DFT results

We ran r2SCAN on SrGe$_{3}$S$_{4}$ [Pm, no. 6] (T = 600 K) and found that its cubic forces at classical thermal displacements percent of harmonic is 28, its four phonon percent of heat carrying phonons scattering is 19 and its tunnelling percent of conductivity is 23.